Q: What does r2SCAN meta-GGA give for an In atom (neighbours O at 2.07, 2.09, 2.13, 2.13 and 2.21 Å; nearest metal Ga at 3.03 Å; 2.12 Å from the defect) at an O vacancy (charge +1; the missing O was bonded to 2 In and 2 Zn; nearest metals In at 1.8 Å, In at 2.1 Å, Zn at 2.2 Å, Zn at 2.3 Å and Ga at 3.4 Å) in InGaZnO<sub>4</sub> in a low-density amorphous state at 5.24 g/cm³ (remark: not checked against measurements; a learned potential made the glass; this method's Ga and In couplings were 30 to 70% too small in two measured radicals; the isotropic part lacks core polarization; this form is never the stable one in HSE06)?
A: The isotropic hyperfine constant A<sub>iso</sub> of ¹¹⁵In is 165 MHz, the ¹¹⁵In HFCC (smallest-magnitude principal component) is 138 MHz, the A<sub>mid</sub>(¹¹⁵In) (hyperfine principal value of intermediate magnitude) is 142 MHz and the strongest principal hyperfine coupling to the indium-115 nucleus is 215 MHz.